Calculated properties

Q: What does r2SCAN meta-GGA give for Cd substituting for Sc (site 3 of 3) in Sc3In2GaN6 (Pm) (1 in 12)?
A: The substitution energy is 6.3 eV.

Task: estimate the HSE06 hybrid DFT result for Cd substituting for Sc (site 3 of 3) in Sc5AlN6 (P-3m1) (1 in 20) (remark: doubtful: it includes the strain energy of another functional's geometry).
Answer: substitution energy 7.4 eV